DFT results

With rev-vdW-DF2, we obtain for CH$_2$CCCHCHCHCC* → CH$_2$CCCHCHCH* + C2* on Al/Ir-terminated IrAl(110) (remark: this method missed its lab check) an intrinsic activation energy of the surface step, from the adsorbed reactant of 1.21 eV.